c-indium(III) oxide, interstitial fluorine (F_{i}), charge state 0, total spin 1/2, approximate point group C1; PBEsol on HSE06 geometries; N↑ − N↓ summed over all F atoms: 0.10 electrons; N↑ − N↓ summed over all In atoms: -0.01 electrons; N↑ − N↓ summed over all O atoms: 0.91 electrons